Within PBEsol, the band of the bend of CH bonded to two C and Hf (the 5th highest in wavenumber of 6 such; 4 modes per cell) at the reacting site before the step O-Hf(C5H5)2Cl* + H2O → O-Hf(C5H5)2(OH)* + HCl (earlier: HfCp2Cl2 binds at O-H and loses Cl as HCl) on hydroxylated (101) face of α-cristobalite SiO2 with 4.9 OH nm⁻² present as single silanols (computational cell 1.6 nm² in area) (remark: not checked against measurements; rough, from few k-points) is found to have an IR intensity per cell summed over both in-plane directions of 47 km/mol.